Calculated properties

bare TiN(111), ending in Ti, surface Ti atom (bonded to 3 N; level with the surface's top heavy atom; one of 12 alike) / RPBE ΔSCF on r²SCAN+rVV10 geometries (remark: its lab check passed, but had no case like this; its calibration, in a metal, may not carry over) / Ti 2p3/2 core-electron binding energy (CEBE) from E_F on a scale anchored to one measured line 453.94 eV